Computed values

| formula | symmetry | system | method | surface energy [J/m2] |
|---|---|---|---|---|
| (103)-oriented NiTlBi2 surface | Pnma | spin-paired calculation | DFT-r2SCAN | 0.2 |
| (211)-oriented V5Mn2Ru surface | P4/mmm | - | DFT-r2SCAN | 2.9 |
| (100)-oriented HfRe surface | Pm-3m | - | DFT-r2SCAN | 2.9 |
| (001)-oriented Li5Ga2SbSe8 surface | P-42m | - | r2SCAN+rVV10 | 0.5 |
| (101)-oriented Sr12Ti10GeSiO36 surface | P2/m | - | DFT-r2SCAN | 1.3 |
| (101)-oriented BaCu3PaSe5 surface | C2/m | - | DFT-r2SCAN | 0.3 |
| Fe(NO3)2 (iron dinitrate) | Pbca | (001) surface plane | r2SCAN+U+rVV10 | 0.4 |
| (120)-oriented Nb2MoCN2 surface | Amm2 | - | DFT-r2SCAN | 2.5 |
| (001)-oriented Cs2Li2Ni3Mn2O6(AsO4)2 surface | P-1 | - | r2SCAN+U+rVV10 | 0.2 |
| (10-10)-oriented TlLaO3 surface | P6_3cm | - | DFT-r2SCAN | 0.8 |
| La5Sn3C | P63/mcm | (10-12) surface | DFT-r2SCAN | 0.8 |
| (100)-oriented Lu2Ir3Al9 surface | Cmcm | - | DFT-r2SCAN | 1.9 |